DFT results

When butanal adsorbed on amorphous SiO2 with 4.1 F per nm² (coverage 0.69 per nm², intact) is calculated with r2SCAN+rVV10 (remark: one small patch, and a learned potential made the glass; the surface is metastable, as it has a lower form; at best metastable, as a reacted form is lower in r2SCAN+rVV10), the distortion energy of the surface on adsorption is 0.08 eV, the adsorbate preparation energy is 0.01 eV, the interaction energy of the deformed adsorbate and surface is -0.77 eV and the nonlocal correlation contribution to the adsorption energy (dispersion) is -0.43 eV.
When MgCp2 adsorbed on hydroxylated anatase TiO2(001), with 4.7 terminal OH per nm² (coverage 0.78 per nm², intact) is calculated with r2SCAN+rVV10 (remark: partly dissociated, with a bond stretched by over 18%; the real surface's reconstruction is left out), the distortion energy of the surface on adsorption is 2.12 eV, the adsorbate preparation energy is 1.40 eV, the interaction energy of the deformed adsorbate and surface is -4.39 eV and the nonlocal correlation contribution to the adsorption energy (dispersion) is -0.58 eV.
When Hf(NEt2)4 adsorbed on bare Mo(110) (coverage 0.65 per nm², intact) is calculated with r2SCAN+rVV10, the distortion energy of the surface on adsorption is 0.40 eV, the adsorbate preparation energy is 2.35 eV, the interaction energy of the deformed adsorbate and surface is -5.84 eV and the nonlocal correlation contribution to the adsorption energy (dispersion) is -1.86 eV.
When ZrCp(NMe2)3 adsorbed on bare Ti(0001) (coverage 0.84 per nm², intact) is calculated with r2SCAN+rVV10 (remark: the slab's magnetism is unchecked; the slab's magnetism is probably much exaggerated; at best metastable, as a reacted form is lower in r2SCAN+rVV10), the distortion energy of the surface on adsorption is 0.56 eV, the adsorbate preparation energy is 4.25 eV, the interaction energy of the deformed adsorbate and surface is -7.99 eV and the nonlocal correlation contribution to the adsorption energy (dispersion) is -0.92 eV.
We ran r2SCAN+rVV10 on hydroxylated bixbyite Y2O3(111) (3.1 bridging OH per nm²) with adsorbed SiCl4 (coverage 0.52 per nm², intact) (remark: at best metastable, as a reacted form is lower in r2SCAN+rVV10) and found that its distortion energy of the surface on adsorption is 1.55 eV, its adsorbate preparation energy is 3.84 eV, its interaction energy of the deformed adsorbate and surface is -7.46 eV, its nonlocal correlation contribution to the adsorption energy (dispersion) is -0.41 eV, its ΔE_ZPE on adsorption is 0.02 eV and its maximum adsorbate vibrational wavenumber (harmonic approximation) is 888 cm⁻¹.
We ran r2SCAN+rVV10 on Mo(NMe2)4 adsorbed on Si0.5Ge0.5(100)-(2×1), with one H on each dimer atom (coverage 0.82 per nm², intact) (remark: the gap nearly closes, so it's sensitive to the cell and method; one random arrangement of the alloy) and found that its distortion energy of the surface on adsorption is 0.01 eV, its adsorbate preparation energy is 0.02 eV, its interaction energy of the deformed adsorbate and surface is -0.74 eV and its nonlocal correlation contribution to the adsorption energy (dispersion) is -0.57 eV.
When PH3/NiAl(110), clean surface (coverage 1.08 per nm², intact) is calculated with r2SCAN+rVV10, the distortion energy of the surface on adsorption is 0.23 eV, the adsorbate preparation energy is 0.03 eV, the interaction energy of the deformed adsorbate and surface is -1.36 eV, the nonlocal correlation contribution to the adsorption energy (dispersion) is -0.20 eV, the ΔE_ZPE on adsorption is 0.09 eV and the maximum adsorbate vibrational wavenumber (harmonic approximation) is 2391 cm⁻¹.
We ran r2SCAN+rVV10 on atomic H adsorbed on GaAs(100)-(2×2), ending in As-S pairs (coverage 0.78 per nm²) (remark: a bond of the surface opens) and found that its distortion energy of the surface on adsorption is 1.45 eV, its interaction energy of the deformed adsorbate and surface is -3.42 eV, its nonlocal correlation contribution to the adsorption energy (dispersion) is -0.01 eV, its ΔE_ZPE on adsorption is 0.21 eV and its maximum adsorbate vibrational wavenumber (harmonic approximation) is 2314 cm⁻¹.